First-principles data

Formula	Symmetry	Theory	Result
Hf2TiS3Se2Te	No. 8	r2SCAN+SOC	DOS within ~0.4 eV of E_F 0.285 states/eV per atom
Ti3Mo3Ge2Si	No. 189	DFT-PBEsol	DOS within ~0.4 eV of E_F 0.780 states/eV per atom
MnRu3Sn8	P422	MS2	DOS within ~0.4 eV of E_F 0.526 states/eV per atom; spin polarization P close to the Fermi level -22.18 %; largest single-site spin moment (m_max) 3.671 μB
MoW2Co	No. 40	DFT-r2SCAN	DOS within ~0.4 eV of E_F 0.772 states/eV per atom; spin polarization P close to the Fermi level -20.55 %; frequency of the highest optical mode at Γ in the computed cell 289.8 1/cm; largest single-site spin moment (m_max) 1.680 μB; mixing energy relative to Mo3Co and W3Co in the Pm-3n structure -2.813 meV/atom